* Fe3Co3Pt2 (P4mm, #99): EAM (force field) (remark: doubtful: it relaxed to a cell whose proportions differ from the given one's by over 8%) compression modulus 208 GPa
* Mn2FeCoN4 (I-4): PBEsol cell length a 4.179 Å, c lattice constant 8.465 Å, ρ 6.307 g/cm3, avg. NN distance rNN 1.809 Å
* In5N2As2Sb (R3m, #160), uniaxially strained by -2% along [0001]: PBEsol E_strained − E_unstrained 3.148 meV/atom, longitudinal stress in uniaxial tension (+) or compression (−) -2.119 GPa
* RbBrI6 (C2/m, #12), in the unit cell of CsBrI6: HSE06 E_onset (α = 10 μm⁻¹) 2.418 eV, reflectance (589 nm) 25.13 %, n(589 nm) 3.010, n(193 nm) 2.228, optical extinction coefficient at a wavelength of 193 nm 0.236
* Ir3Fe (Cmcm, #63), biaxially strained by -1% in the (001) plane: PET-OMat-S (machine-learned potential) atomic volume 13.7 Å³ per atom
* Ga2Al4N3As3 (Cm), +2% uniaxial strain along [010]: r2SCAN cell length a 18.50 Å, b 3.604 Å, c lattice constant 6.117 Å, ρ 4.411 g/cm3, avg. NN distance rNN 2.063 Å, min. As–1NN distance 2.307 Å
* Au2InSn (Pmmn, #59), initial symmetry P21/m: MACE-MPA-0 (machine-learned potential) total energy with respect to the Pmmn structure 0.00 meV/atom
* LiNbO3-type MgTiO3 (R3c, #161), biaxially strained by +2% in the (0001) plane: HLE16 calculated VBM–CBM gap 3.23 eV [experiment: unstrained MgTiO3 (R-3): band gap = 3.7 eV (298 K)]
* MoZrSnSe6 (P312): r²SCAN+rVV10 C44 14.94 GPa, isotropic Poisson ratio (VRH) 0.256
* Ca2NiN2 (C2/m, #12): LDA density of states within about 0.2 eV of the Fermi energy 0.436 states/eV per atom
* Cs2YScS4 (P-3m1): PBEsol C33 99.40 GPa, C44 27.83 GPa, isotropic Poisson ratio (VRH) 0.253, polycrystalline longitudinal sound velocity 4.550 km/s, S-wave velocity of the polycrystalline material 2.618 km/s, Debye temperature derived from elastic moduli 290.7 K
* CoPdZrSi2 (C2): HSE06 (remark: doubtful: it includes the strain energy of another functional's geometry) total energy with respect to the I-4m2-ordered phase -37.22 meV/atom
* TaRh5 (Cmmm, #65), biaxially strained by -0.5% in the (010) plane: r2SCAN density of states within about 0.2 eV of the Fermi energy 0.747 states/eV per atom, E_strained − E_unstrained 0.987 meV/atom, average in-plane stress (σxx + σyy)/2 (tensile > 0) -2.235 GPa
* Mg2Pb3S3Se2 (Imm2, #44): MACE-MPA-0 (machine-learned potential) lowest ω_opt(Γ) (< 0 if imaginary) -119.6 cm^-1
* BiSbTe (Pnma, #62): vdW-DF2 lowest ω_opt(Γ) (< 0 if imaginary) 18.44 cm^-1
* C3H12GaN (R3m, #160), at 4 GPa: HSE06+D3 ΔV/V0 -19.65 %
* SmRuGe (P4/nmm): HSE06 calculated VBM–CBM gap 0.00 eV
* ZrWTi2Si4 (Pmmm): optB88-vdW density of states within about 0.2 eV of the Fermi energy 0.610 states/eV per atom
* Ir7Pd2 (P-62m, #189): PBEsol lowest ω_opt(Γ) (< 0 if imaginary) 82.40 cm^-1
* In2Sc3AlN6 (Pm, #6): MACE-MPA-0+D3(BJ) (machine-learned potential) E_f -1.18 eV/atom
* MgPbSe2 (I-42d, #122): PET-OMAD-S (machine-learned potential) lowest ω_opt(Γ) (< 0 if imaginary) 26.97 cm^-1
* Ti5Pt4Al (P4/mmm, #123): HSE06 E_f -0.83 eV/atom
* Pd2AuAgSn4 (P-3m1, #164): MACE-MPA-0 (machine-learned potential) shear modulus (VRH average) 18.47 GPa, E_Hill 51.09 GPa, C11 90.20 GPa, C12 71.74 GPa, C13 49.78 GPa, C33 136.2 GPa
* Au3NO3Se (R3c, #161): r2SCAN (remark: without LO-TO splitting) highest phonon wavenumber at q = 0 (without LO–TO splitting) 796 cm^-1